First-principles data

compound; symmetry; system; method; remark; result
α-quartz germanium oxide; -; vacancy–hydrogen defect pair (V_{O}–H_{i}), q = 0, S = 1/2, approximately C1 symmetry; r2SCAN on HSE06 geometries; this charge is never the stable one; "total spin population on the Ge atoms 0.60 electrons; total spin population on the H atoms 0.00 electrons; total spin population on the O atoms 0.40 electrons"
diamond cubic Si; Fd-3m; Ge on Si's site next to a vacancy of Si, charge -1, spin 3/2, about C3v symmetry; r2SCAN on HSE06 geometries; the ground state is unsure; "total spin population on the Ge atoms 0.28 electrons; total spin population on the Si atoms 2.72 electrons"
β-trisilicon tetranitride; -; germanium replacing nitrogen (Ge_{N}), charge state 0, total spin 1/2, N site with CN = 3 (avg. N–Si 1.73 Å), point group ≈ C3h; PBEsol on HSE06 geometries; this charge is never the stable one; "total spin population on the Ge atoms 0.49 electrons; total spin population on the N atoms 0.37 electrons; total spin population on the Si atoms 0.15 electrons"
zinc blende Si0.5Ge0.5; -; vacancy on the silicon sublattice (V_{Si}), ordered alloy, q = -1, S = 3/2, near-T_d; PBEsol on HSE06 geometries; -; "total spin population on the Ge atoms 1.82 electrons; total spin population on the Si atoms 1.18 electrons"
alpha-quartz silicon dioxide; P3221; germanium–vacancy defect pair (Ge_{Si}–V_{O}), q = +1, S = 1/2, approximately C1 symmetry; PBEsol on HSE06 geometries; this charge is never the stable one; "total spin population on the Ge atoms 0.60 electrons; total spin population on the O atoms 0.37 electrons; total spin population on the Si atoms 0.02 electrons"
germanium; -; substitutional nitrogen dopant (N_{Ge}), spin-1/2 defect with charge 0, symmetry close to C3v, in the experimental host lattice; r2SCAN on HSE06 geometries; "probably depends on the cell's size; sensitive to the k-mesh"; "total spin population on the Ge atoms 0.92 electrons; total spin population on the N atoms 0.08 electrons"